DFT results

1. Pt₂NiCuAl₆ (Amm2): LAK near-Fermi-level density of states (DOS, window half-width ≈ 0.2 eV) 0.218 states/eV per atom